Simulation summary

(0 1 0) NbPd₂ surface [Immm], 5.9 Å thin film by HSE06 => work function 4.10 eV
(0 0 1) Nb₄O₅ surface [P4₂/nmc], 9.6 Å thin film by r2SCAN => work function 4.19 eV
(1 1 0) Rh₃Co₇ surface [Amm2], 5.8 Å thin film by HSE06 => work function 4.38 eV
(1 1 0) IrRh₃ surface [Pmmm], 10.9 Å thin film by LDA => work function 5.55 eV
Pd₅Ni₇, (100)-cut slab, film thickness ca. 12 Å, Miller–Bravais indices {10-12} in the underlying hexagonal lattice by r2SCAN => work function 4.75 eV
ScAlGe [Cmcm], (100) surface, 9.8 Å film by LDA => work function 4.09 eV
(1 0 0) IrPt₃ surface [P4/nmm], 8.2 Å thin film by PBEsol => work function 5.39 eV
(0 1 0) MnCoGe surface [Pnma], 7.4 Å thin film by PBEsol => work function 4.69 eV
Sc₂Ni₆Si, (0001)-cut slab, ~11 Å thick, indexed on the ordered crystal's axes, outermost Ni replaced by Pt by HSE06 => work function 4.58 eV
LaScRhSi2 [I-4m2], (100) surface, 6.2 Å film by PBEsol => work function 3.66 eV
FeAu4 [I4/mmm], (001) surface, 9.9 Å film by PBEsol => work function 5.18 eV
(11-20) InSnSb surface [P6₃mc], 6.4 Å thin film by LDA => work function 4.20 eV
Y3CuZn2 [P4/mmm], (101) surface, 13.2 Å film by PBEsol => work function 3.40 eV
Ca2Cu3Ge [P63/mmc], (10-10) surface, 9.2 Å film by PBEsol => work function 2.66 eV
(1 0 1) BaCo₂N₂ surface [I4/mcm], 5.0 Å thin film by r2SCAN => work function 3.20 eV
TiMo2, (110) film, about 11 Å thick, with Ta for the outermost Ti by HSE06 => work function 4.69 eV
(1 0 0) YPd₂Sn₂ surface [P4/nmm], 6.6 Å thin film by HSE06 => work function 4.07 eV
BiO2 [C2/c], (001) surface, 11.9 Å film by PBEsol => work function 6.39 eV
MgSnP, (10-11)-cut slab, thickness ≈ 8 Å, indices referred to the ordered cell by HSEsol => work function 4.31 eV
KAgF5 [C2/m], (100) surface, 12.7 Å film by PBEsol => work function 8.63 eV
ScIn2AlN4 [R3m], (11-20) surface, 6.3 Å film by vdW-DF3-opt2 => work function 4.83 eV
(10-10) HfRuGa surface [P-62m], 12.1 Å thin film by AM05 => work function 3.95 eV
(0 0 1) Ti₃Nb₂C₂N₃ surface [I4/mmm], 10.8 Å thin film by HSE06 (remark: doubtful) => work function 3.88 eV
(11-20) Zr₂GaC surface [R-3m], 9.9 Å thin film by LDA => work function 3.46 eV
TaMoReSe₆, As_Se (next to 1 Mo and 2 Re) in a sheet, 1-in-18 replacement by PBEsol (remark: doubtful) => work function 5.27 eV
Pt5Zn4Ga [P4/mmm], (110) surface, 8.0 Å film by PBEsol => work function 4.85 eV
(1 0 0) Pt₅Cu surface [C2/m], 17.4 Å thin film by PBEsol => work function 5.84 eV
(1 1 0) Ca₄PdAg surface [P4/mcc], 10.4 Å thin film by r2SCAN => work function 2.81 eV
(1 1 0) Ir₃Ni surface [Pmmm], 8.7 Å thin film by r2SCAN => work function 5.44 eV
MgHfBi, (100)-cut slab, film thickness ca. 11 Å, Miller indices {110} in the underlying tetragonal lattice, Cd substitution at the outermost Mg positions by optPBE-vdW => work function 4.22 eV
Y3Sc2 [C2/c], (001) surface, 4.1 Å film by LDA => work function 3.23 eV
(10-10) LuIrSn surface [P-62m], 12.9 Å thin film by r2SCAN+SOC => work function 3.84 eV